First-principles data

Calculations on Zn2AlIn3O8 (R-3m) with HSE06 (remark: doubtful: it includes the strain energy of another functional's geometry) yield a mixing enthalpy with respect to Fd-3m ZnAl2O4 and Fd-3m ZnIn2O4 of 53.05 meV per atom.

With LDA, we obtain for Zn2Al3InO8 (No. 166) (remark: doubtful: it includes the strain energy of another functional's geometry) a mixing enthalpy with respect to Fd-3m ZnAl2O4 and Fd-3m ZnIn2O4 of 49.20 meV per atom.